First-principles data

CsAlS2 [C2/c] by r2SCAN+rVV10 -> bulk modulus K 34 GPa
LaIrO$_{5}$ [P$\bar{1}$, triclinic] by r2SCAN -> bulk modulus K 68 GPa
AgNb$_{2}$Se$_{4}$ [Pmc2$_{1}$, orthorhombic] by r2SCAN+rVV10 -> bulk modulus K 62 GPa
Sc5O7 [C2/m] by r2SCAN -> bulk modulus K 158 GPa
Gd2GeO5 [P21/c] by r2SCAN -> bulk modulus K 114 GPa
MgPtGa$_{4}$ [Cmcm, orthorhombic] by r2SCAN+rVV10 -> bulk modulus K 90 GPa
Ni$_{3}$Pd$_{4}$ [R$\bar{3}$m, rhombohedral] by r2SCAN -> bulk modulus K 182 GPa
Ho3GaTe2 [Immm] by r2SCAN+rVV10 -> bulk modulus K 66 GPa